Calculated properties

crystal & symmetry & system & functional & remark & result \\
\hline
Sr3As2 & P-3m1 & (0001) face, 13.5 Å thick layer & DFT-HSE06 & - & calculated smallest direct gap 1.808 eV \\
Hf3TiS4Se4 & Cm & nanosheet, 1L nanosheet & r2SCAN+rVV10 & - & cleavage energy 0.31 J/m² \\
In2Ga2S5Se & C2 & neutral vacant sulfur site (VS) (site 2 of 3), 30-atom supercell & DFT-r2SCAN & doubtful: the result may have an error that comes from the set-up or the analysis & mean outward shift of the defect site's first shell of neighbours 0.515 Å \\
Sr4SbTe2Cl & I4/mmm & (100) face, 9.8 Å thick layer & PBEsol+D3(BJ) & - & ionization potential 3.22 eV \\